Simulation summary

- Mg substituting for Si at the coincidence interface of tetragonal WSi2(110) with Ti-terminated TiN(111), one solute atom per 0.71 nm², matched at 4:9 surface cells, rotated by 0.2°, TiN strained by 1.2% and 0.4%: r2SCAN (remark: not checked against measurements; an idealized interface, with no sites tried inside the TiN; the conductor would break within itself first) energy to move a solute from a substitutional site in bulk WSi2 to the WSi2 fracture surface (negative if bound) -0.90 eV